DFT results

Task: estimate the DFT (r2SCAN) result for CrCu₄Rh₂Pd (P4̄m2, tetragonal) (remark: doubtful: it includes the strain energy of another functional's geometry).
Answer: ΔHf 0.0 eV atom⁻¹

Task: estimate the hybrid DFT (HSE06) result for Zn₆NSbBi₂ (Fm3̄m, cubic) (remark: doubtful: it includes the strain energy of another functional's geometry).
Answer: ΔHf 0.3 eV atom⁻¹

Q: What does DFT-PBEsol give for Pt5Ag4 (I4/mmm)?
A: The ΔHf is 0.0 eV atom⁻¹.

Q: What does rev-vdW-DF2 give for HfNbS₄ (C2/m, monoclinic)?
A: The ΔHf is -1.4 eV atom⁻¹.